Q: What does rev-vdW-DF2 give for the surface reaction of acac ligands with adsorbed HCOOH to adsorbed Hacac and HCOO on Pt(111) (Hacac: acetylacetone (enol), acac: acetylacetonate) (remark: not checked against measurements)?
A: The energy of reaction with all species adsorbed separately is -0.40 eV.

Q: What does r2SCAN+rVV10//rev-vdW-DF2 give for the dissociation of adsorbed CH<sub>3</sub>OH into CH<sub>3</sub>O* and H* on Ru(0001) bearing 1.3 2,4-dimethylpentadienyl per nm² (1.59 nm² cell, dmpd: 2,4-dimethylpentadienyl) (remark: not checked against measurements)?
A: The energy of reaction with all species adsorbed separately is -0.68 eV.